| Compound | System | Method | Remark | Result |
|---|---|---|---|---|
| bulk GaAs (F-43m) in which Hg substitutes for 6.25% of the Ga (N_Hg = 1.4×10²¹ cm⁻³) | periodic dopants in charge state q = 0, undoped lattice parameters from r2SCAN, w/o SOC | TASK on r2SCAN geometries | not checked against measurements | host-core-aligned shift of the valence band maximum (VBM) with doping 0.262 eV; Bloch character retained by the valence band edge 87 %; Hg character at the top of the valence band 6.6 %; doping-induced conduction band edge shift (aligned at the host cores) 0.102 eV; retained spectral weight at the conduction band minimum (CBM) 97 %; mercury character of the conduction band edge 1.6 % |
| near-interface oxygen vacancy in a-La2O3/a-HfO2 | d = 5.4 Å from interface 1 into a-HfO2, local coordination 3 × Hf, E_F = E_V (a-La2O3), μ ref. O2 molecule | DFT-HSE06 | one site in one model; not converged with the cell's size; not checked against measurements | E_f (q = +1) 2.38 eV |
| adsorption structure of H2Se on bare, non-hydroxylated m-ZrO2(-111) | undissociated, 0.75 molecules/nm² | rev-vdW-DF2//r2SCAN+rVV10 | not checked against measurements; at best metastable, as a reacted form is lower in r2SCAN+rVV10 | adsorption energy (negative if bound) -0.57 eV |
| SiIOCH3* → SiOCH3* + I* on Si-terminated ZrSi2(021) (c < a < b) | - | harmonic transition-state theory on r2SCAN+rVV10//rev-vdW-DF2 | the same calculation in rev-vdW-DF2 missed its lab check on barriers | log10 of the forward rate coefficient in s⁻¹ at 200 °C 9.6; log10 of the forward rate coefficient in s⁻¹ at 300 °C 10.2; log10 of the forward rate coefficient in s⁻¹ at 400 °C 10.5; log10 of the reverse rate constant in s⁻¹ at 300 °C, per site at unit coverages 1.5 |
| SiH3SiH2SiH2 adsorbed on Si-terminated IrSi(011) (axes b < a < c) precovered with 2.5 CH2CHCH2 per nm² | slab cell with a surface area of 1.57 nm² | rev-vdW-DF2 | the layer rearranges into a higher form than its reference, and a lower one may exist; an adsorbate has partly split; an adsorbed state may be short-lived | net Bader charge of the adsorbate 0.78 e; work function change upon adsorption, ΔΦ 0.09 eV; ω_max of the adsorbate (harmonic) 2109 cm^-1 |
| *N2O → *N2 + *O on Ru(0001) predosed with oxygen to 9.8 atoms nm⁻² | slab cell with a surface area of 1.02 nm² | r2SCAN+rVV10//rev-vdW-DF2 | the same calculation in rev-vdW-DF2 missed its lab check on clean surfaces' barriers; the barrier may be too high, as the path starts above the reactants' lowest state | activation barrier relative to the adsorbed reactant 0.50 eV; reverse E_a relative to isolated adsorbed products 2.90 eV; apparent activation barrier, referenced to the gas-phase reactant -0.39 eV; ΔE_TS relative to the clean surface (gas-phase reference for both) 1.05 eV |
| H-containing amorphous SiOCN (11 at.% H, simulated as Si40O40N18C10H14) | reaction Si-C + HCl → Si-Cl + H-C of one molecule with one Si-C bond, attack at Si with 2 O and 2 C nearest neighbors, breaking a typical 2.02 Å bond to C, which has 4 Si neighbors and bond angles of 100°, 110° and 122° with that bond | r2SCAN+rVV10 | not checked against measurements; the glass is a bond-switching model | initial-state energy (molecule next to the bond) referenced to the free gas and the bare glass -0.43 eV |
| α-cristobalite SiO2(101) surface with 4.9 single silanol groups per nm² | Cl atom (in C2H3Cl2HfO2; bonded to Hf; one of 2 alike) of the adsorbed product of the step O-HfCl3* + AcOH → O-HfCl2(OAc)* + HCl (earlier: HfCl4 binds at O-H and loses Cl as HCl), surface concentration Γ = 0.61 nm⁻² | r2SCAN ΔSCF on r2SCAN+rVV10 geometries | not checked against measurements; the product may have lower forms | Cl 2p3/2 binding energy minus that of Cl bonded to Hf in gaseous HfCl4 -1.38 eV; Cl 2p3/2 BE shift, initial-state part (reference: Cl bonded to Hf in gas-phase HfCl4) -0.82 eV; core-hole screening part of the Cl 2p3/2 CLS relative to Cl bonded to Hf in an isolated HfCl4 molecule -0.56 eV |